Simulation summary

crystal & case & theory & remark & net Mo growth per cycle (300 °C) [atoms/nm²] & net Si growth per cycle (300 °C) [atoms/nm²] & net Mo growth per cycle (400 °C) [atoms/nm²] & net Si growth per cycle (400 °C) [atoms/nm²] \\
\hline
thermal ALD of MoSi2 on Mo/Si-terminated tetragonal MoSi2(110) from MoF5, then SiHCl3, then H2 & doses: 10 Pa for 2 s then 100 Pa for 10 s then 100 Pa for 10 s, with 5 s purges & a mean-field microkinetic model on optB88-vdW//rev-vdW-DF2 (worse than guessing on published processes) & this model missed its lab check; growth from the precursor alone may be false; some by-products' volatility is assumed; self-limited growth; the amount may depend on the film's assumed reach & 6.0 & 12 & 13 & 27 \\